Computed values

At the r2SCAN+rVV10 level, tetragonal NaFeS2 in P-4m2, #115 shows an E_f of -0.8 eV/atom.
According to r2SCAN+rVV10, tetragonal GeSeS in I41/acd, #142 has an E_f of -0.3 eV/atom.
At the r2SCANh level, monoclinic NaSr4GaAs2Te3 in P21/c, #14 shows a volume per atom of 32 Å³ per atom.
According to DFT (r2SCAN), triclinic BeB2O4 in P1, #1 has a calculated band gap of 8.5 eV.
According to DFT (r2SCAN), Ca2MgScAlSiS8 in P21/m has a G of 24 GPa and a Young's modulus E of 63 GPa.
At the DFT-PBEsol level, rhombohedral TaNb2AuC2S in R3m, #160 shows an incompressibility of 206 GPa.
At the hybrid DFT (HSE06) level, orthorhombic Be2ZnH6 in Ibam, #72 shows an E_f of 0.0 eV/atom.
At the r2SCAN+U level, monoclinic Cu(IO3)2 (cupric iodate) in P21, #4 shows a site magnetic moment (max.) of 0.74 μB, a μ_0M_s of 0.00 T and an energy of the lowest non-ferromagnetic order relative to the ferromagnetic state of -1 meV per magnetic atom.
According to hybrid DFT (HSE06), orthorhombic Pd3As in Pnma, #62 has a volumetric mass density of 10.51 g/cm³ and an energy relative to competing phases of -34 meV/atom. When Pd3As (Fe3P type, I-4) is measured, the density is 10.91 g/cm³ (X-ray density).
At the r2SCAN+rVV10 level, tetragonal Na17CaMg18RhBi17 in P4mm, #99 shows an incompressibility of 28 GPa.
At the DFT (LDA) level, tetragonal KCa2Y2ZrSb2Te2Cl in P4/nmm, #129 shows a volumetric mass density of 5.05 g/cm³, an energy relative to competing phases of 47 meV/atom and an electronic DOS g(EF) of 0.35 per eV per atom.
At the DFT (r2SCAN) level, orthorhombic LaGaSe3 in Pnma, #62 shows an E_f of -1.4 eV/atom.